Calculated properties

vdW-DF3-opt2 run on VMo3, (010) surface slab, parent-cubic {110} orientation, thickness of about 9 Å, with replacement of the outermost vanadium by niobium (remark: doubtful) finished: N(E) within ~0.2 eV of E_F = 0.771 states/eV per atom
HSE06 run on TiNiAl2 in P3m1, (11-20) facet, d_slab = 7.0 Å (remark: doubtful: it includes the strain energy of another functional's geometry) finished: surface formation energy = 1.35 J/m^2